First-principles data

With WC, we obtain for Mo2HfN3 in P-3m1 a density of states N(E) averaged over approximately EF ± 0.4 eV of 0.374 states/eV per atom. Calculations on W3NbSe8 in P-6m2 ((0001)-plane biaxial strain: +3%, cell clamped out of plane) with r2SCAN+rVV10 yield a density of states N(E) averaged over approximately EF ± 0.4 eV of 0.218 states/eV per atom, an E_strain of 26.14 meV/atom and an average of the two in-plane principal stresses (tension taken as positive) of 6.256 GPa. Calculations on K3NaCrCl6 in R-3m with DFT-PBEsol yield a density of states N(E) averaged over approximately EF ± 0.4 eV of 0.236 states/eV per atom, a DOS spin polarization near EF of 100 % and a highest spin moment of any atom of 3.588 Bohr magnetons. Calculations on W3NbS8 in P-6m2 (-3% isotropic strain within the (0001) plane) with GFN1-xTB (tight binding) yield a density of states N(E) averaged over approximately EF ± 0.4 eV of 0.266 states/eV per atom, an E_strain of 21.33 meV/atom and an average of the two in-plane principal stresses (tension taken as positive) of -7.199 GPa.